compound	space group	system	theory	remark	result
CoCr5	Cmmm, No. 65	(100) face, 4.0-Å-thick slab	r²SCAN	doubtful: the cells may be in different spin or electronic states, so their differences needn't come from the stated change	magnetization M 0.4 μB/atom
ordered Mg0.2Cd0.2Zn0.6Te	Cm, No. 8	(010) face, 4.4-Å-thick slab	HISS+SOC	-	computed band-gap energy 3.4 eV
Hf2NiZr	P4/mmm, No. 123	(110) face, 4.5-Å-thick slab	r²SCAN	-	vacuum work function 4.0 eV
Sn2GeN4	Imma	-	PET-MAD-S 1.6 (machine-learned potential)	-	formation energy per atom 0.1 eV per atom
Ag2B2SSe3	C2	-	r²SCAN	-	unit-cell edge length a 10.32 angstrom; lattice constant b 5.814 angstrom; c 5.628 angstrom
As2Ga2InSb	Imm2, No. 44	-	MACE-MPA-0 (machine-learned potential)	-	formation energy per atom -0.2 eV per atom
CoAu3Al6	P3m1	(11-20) surface, 6.3 Å film	BEEF-vdW	doubtful	average DOS within approximately ±0.2 eV of the Fermi level 0.462 states/eV per atom
MgNi2O4	C2/m	-	PBEsol+DMFT	-	maximum PM-phase persistent d-shell moment 1.264 μB; largest instantaneous d-electron local moment 1.541 μB
O4Sr2Ta	I4/mmm, No. 139	(100) face, 8.0-Å-thick slab	GGA-PBEsol	-	vacuum work function 2.6 eV
CaMg11Pd	C2/m, No. 12	neutral palladium monovacancy (VPd), 52-site supercell	r²SCAN	-	average DOS within approximately ±0.4 eV of the Fermi level 0.458 states/eV per atom
PtS8Se2Sn4	Cm, No. 8	freestanding sheet, number of layers: 2	optB88-vdW	doubtful: the reference from which the result counts may be unsound	EA 5.5 eV
Bi2GaIn8	Immm, No. 71	-	GGA-PBEsol	-	computed band-gap energy 0.0 eV
PdAl	P213	Si substituting for Al, 1 in 16	HSE06	-	average DOS within approximately ±0.4 eV of the Fermi level 0.172 states/eV per atom
MoRuAl4	Cmmm	-	r²SCAN	-	average DOS within approximately ±0.4 eV of the Fermi level 0.821 states/eV per atom
CrTiWN3	P3m1	-	EV93	-	average DOS within approximately ±0.4 eV of the Fermi level 0.534 states/eV per atom
AsSe2	C2/m, No. 12	freestanding sheet, thickness 1 layer	HSE12s	-	computed band-gap energy 1.4 eV
Hf3Te2	I4/mmm, No. 139	lead replacing hafnium (PbHf) (13-fold site), 1 of 15 replaced	OFR2	-	average DOS within approximately ±0.4 eV of the Fermi level 0.545 states/eV per atom
Ge2N2O	Cm, No. 8	tantalum replacing germanium (TaGe), 1 of 12 replaced	GGA-PBEsol	doubtful: it relaxed to a cell whose proportions differ from the given one's by over 8%	substitution energy E_sub -0.5 eV
GaPd2RhSc4	R-3m, No. 166	copper replacing palladium (CuPd), 1 of 8 replaced	GGA-PBEsol	-	substitution energy E_sub 1.1 eV
Ti3GaO	Cmcm	(110) surface, 8.9 Å film	GGA-PBEsol	-	surface formation energy 2.3 J m-2
Al4GeO10Ti	Amm2, No. 38	silicon replacing aluminum (SiAl) (site 2 of 2), 8.33% Si-doped	HSE06	-	computed maximum bandgap in the neighbourhood of the Fermi energy 3.928 eV; computed E_LUMO − E_HOMO 0.974 eV; net spin magnetic moment per cell 1 μB; maximum local spin moment 0.821 μB
AsS2Y3	P-3m1, No. 164	(11-20) face, 9.8-Å-thick slab	r²SCAN	-	vacuum work function 2.8 eV
PdZn7	Fm-3m, No. 225	neutral palladium-on-zinc antisite defect (PdZn) (next to 2 Pd and 10 Zn), 32-site supercell	GGA-PBEsol	-	average DOS within approximately ±0.4 eV of the Fermi level 0.229 states/eV per atom
InAl2As2Sb	Cm	-	GGA-PBEsol	doubtful: it relaxed to a cell whose proportions differ from the given one's by over 8%	computed band-gap energy 0.7 eV